First-principles data

formula & space group & method & result \\
\hline
Ti$_2$Ta$_2$Mo$_3$ & C2/m & r2SCAN meta-GGA & plasma frequency 4.26 eV; rms Fermi velocity 3.32 ×10⁵ m/s; resistivity times mean free path 10.0 ×10⁻¹⁶ Ω m²; lowest plasma frequency 3.84 eV; highest plasma frequency 4.70 eV; resistivity times mean free path along best axis 8.37 ×10⁻¹⁶ Ω m² \\
Hf$_3$Pd$_2$PtAl$_3$ & P$\bar{6}$ & r2SCAN meta-GGA & nearest neighbours (Pd–Al) 2.55 Å; nearest neighbours (Pt–Al) 2.70 Å; nearest neighbours (Hf–Pt) 2.76 Å; nearest neighbours (Hf–Pd) 2.78 Å \\
BiTiTeO$_6$ & P$\bar{3}$1c & r2SCAN meta-GGA & formation energy -1.80 eV per atom \\
RbNaTiBr$_6$ & P312 & r2SCAN+rVV10 shifted to the HSE06 gap & refractive index at long wavelengths 1.90; electronic permittivity 3.60; refractive index at 589 nm 2.04; birefringence at long wavelengths 0.001; birefringence at 589 nm 0.003; Abbe number 6.5 \\